{"compound": "SnI2F2", "space_group": "Cmce, orthorhombic", "method": "HSE06 with spin-orbit coupling", "HSE06+SOC band gap indirectness (E_dir − Eg) [eV]": 0.02}
{"compound": "CdCsBr3", "space_group": "Pnma, orthorhombic", "method": "HSE06 with spin-orbit coupling", "HSE06+SOC band gap indirectness (E_dir − Eg) [eV]": 0.00}
{"compound": "Cs2GeI2Br4", "space_group": "P4/mmm", "method": "HSE06 with spin-orbit coupling", "HSE06+SOC band gap indirectness (E_dir − Eg) [eV]": 0.00}
{"compound": "tetragonal BiOI", "space_group": "P4/nmm, tetragonal", "method": "HSE06 with spin-orbit coupling", "HSE06+SOC band gap indirectness (E_dir − Eg) [eV]": 0.09}